Calculated properties

When ordered InP0.125As0.875 in Amm2, no. 38 is calculated with HISS, the calculated largest E_g near the Fermi energy is 0.928 eV and the calculated highest occupied to lowest unoccupied eigenvalue gap is 0.928 eV. We ran SCAN+rVV10 on the MnSe (10-10) surface in P63mc, no. 186 (14.3 Å thick) (remark: not the ground state) and found that its ionization energy is 4.87 eV. When the YFeO3 orthoferrite (001) surface (7.7 Å thick) is calculated with r²SCAN, the total magnetic moment per atom is 1.00 μB per atom. When the Sc4GeO8 (100) surface in C2/m, no. 12 (15.1 Å thick) is calculated with r2SCAN+D3(BJ)-ATM, the ionization energy is 8.18 eV. We ran PBEsol on a substitutional Pb impurity at the Bi site (PbBi) in trirutile MgBi2O6 (doped with 6.25% lead) (remark: doubtful: the moment doesn't fit the electron count, so bands are partly filled on this k-mesh) and found that its total spin moment per cell is 0.532 Bohr magnetons and its maximum site-projected spin moment is 0.049 Bohr magnetons. When a (010)-oriented film of RbAg2Cl3 (roughly 8 angstroms thick, using the ordered phase's crystallographic axes, outermost silver atoms replaced by copper) is calculated with HISS, the calculated E_g^dir is 3.021 eV. We ran HSEsol on the MgScS2 (11-20) surface in R-3m, no. 166 (10.8 Å thick) (remark: doubtful: it includes the strain energy of another functional's geometry) and found that its surface formation energy is 1.12 J m⁻². We ran PBEsol+D3(BJ) on Ba4H4Se4I3Br in Cm (remark: doubtful: it includes the strain energy of another functional's geometry) and found that its formation energy is -1.45 eV atom⁻¹. We ran GW (G₀W₀@r2SCAN) on a neutral O interstitial in KNaTiF6 in P312 (27-atom cell) and found that its calculated largest E_g near the Fermi energy is 7.550 eV and its calculated highest occupied to lowest unoccupied eigenvalue gap is 7.550 eV. When the LiTlSe2 (110) surface in I-42d, no. 122 (10.5 Å thick) is calculated with r²SCAN, the CBM depth below vacuum is 4.66 eV. When the (100) surface of K2PdS2 in Immm (10.8 Å film) is calculated with PBEsol, the surface formation energy is 0.89 J m⁻². We ran HISS on the Eu2PI (11-20) surface in R-3m, no. 166 (8.5 Å thick) and found that its maximum site-projected spin moment is 6.937 Bohr magnetons. We ran PBEsol on a substitutional Se impurity at the P site (SeP) (site 2 of 3) in CuSi2P3 in Cc, no. 9 (1 of 18 replaced) and found that its energy of substitution is 0.83 eV. When a substitutional N impurity at the C site (NC) (next to 3 Ge and 1 Si) in Ge3SiC in Cm, no. 8 (1 of 6 replaced) is calculated with GFN1-xTB (tight binding), the electronic density of states near the Fermi level (within about 0.4 eV) is 0.129 states/eV per atom. When the neutral Al vacancy (VAl) in Ga5AlN6 in Pmm2, no. 25 (simulation box of 48 atoms) is calculated with B3LYP, the calculated largest E_g near the Fermi energy is 1.276 eV, the calculated highest occupied to lowest unoccupied eigenvalue gap is 1.246 eV, the total spin moment per cell is 3 Bohr magnetons and the maximum site-projected spin moment is 0.553 Bohr magnetons. We ran r²SCAN on the NaO (010) surface in Immm, no. 71 (19.4 Å thick) and found that its ionization energy is 4.03 eV. We ran r2SCAN+D3(BJ) on the (110) surface of AlNbO4 in I41md (9.1 Å film) and found that its CBM depth below vacuum is 5.03 eV. We ran optB86b-vdW on the neutral Na vacancy (VNa) (site 2 of 2) in Na2AcBiSe4 in P2/m, no. 10 (simulation box of 32 atoms) and found that its calculated largest E_g near the Fermi energy is 1.432 eV and its calculated highest occupied to lowest unoccupied eigenvalue gap is 0.000 eV. When SrRh2Sn2 in P4/nmm, no. 129 is calculated with optB88-vdW, the electronic density of states near the Fermi level (within about 0.2 eV) is 0.579 states/eV per atom. We ran TM on ScPd6Ga2 in C2/m, no. 12 and found that its electronic density of states near the Fermi level (within about 0.2 eV) is 0.421 states/eV per atom. When an ultrathin sheet of MoSSe in Pmma, no. 51 (1-layer-thick film) is calculated with HSE06+BSE, the binding energy of the lowest Q = 0 exciton is 0.518 eV and the optical gap (lowest bright exciton) is 1.608 eV. We ran MS1 on Ta3NbN5 in Cm (remark: doubtful: it includes the strain energy of another functional's geometry) and found that its formation energy is -1.03 eV atom⁻¹. We ran TM on the (100) surface of YNbAsO in P4/nmm (9.8 Å film) (remark: doubtful: it includes the strain energy of another functional's geometry) and found that its surface formation energy is 1.77 J m⁻². We ran PBEsol on Sc4In2O in I4/mmm and found that its c33 is 147.9 GPa, its c44 is 13.81 GPa, its Hill-averaged Poisson ratio is 0.319, its longitudinal wave speed c_L in a polycrystal is 5.062 km/s, its polycrystalline shear wave velocity is 2.611 km/s and its θ_D^el is 321.4 K. We ran HSE06 on a substitutional Ru impurity at the Co site (RuCo) in Co2FeSi in Fm-3m, no. 225 (1 of 16 replaced) and found that its electronic density of states near the Fermi level (within about 0.4 eV) is 0.104 states/eV per atom, its DOS spin polarization near E_F is 99.85 % and its maximum site-projected spin moment is 3.316 Bohr magnetons. When the ordered Rb0.5K0.5C (010) surface in Pnma, no. 62 (14.3 Å thick) is calculated with rev-vdW-DF2 (remark: doubtful: it includes the strain energy of another functional's geometry), the surface formation energy is 0.33 J m⁻². We ran HSE06 on a (100) film of Na3H2I (about 9 Å thick (on the ordered crystal's own axes), with K for the outermost Na) and found that its calculated E_g^dir is 3.913 eV. We ran HSE03 on the InGa2As2Sb (100) surface in Imm2, no. 44 (8.4 Å thick) and found that its ionization energy is 5.00 eV. When Ba2SnTe3 in P-1 is calculated with DSH, the calculated largest E_g near the Fermi energy is 2.520 eV and the calculated highest occupied to lowest unoccupied eigenvalue gap is 2.520 eV. When the V2WCr3 (100) surface in Cmmm, no. 65 (6.2 Å thick) is calculated with rMS-RPBEl, the electronic density of states near the Fermi level (within about 0.2 eV) is 1.326 states/eV per atom. When a neutral Mg interstitial (Mg_i) in Mg3Y3Au2Al in P-62m, no. 189 (simulation box of 27 atoms) is calculated with r²SCAN, the electronic density of states near the Fermi level (within about 0.4 eV) is 0.500 states/eV per atom. When a sheet of ReSTe in P-1 (1 layer) is calculated with rVV10, the formation energy is -0.23 eV atom⁻¹.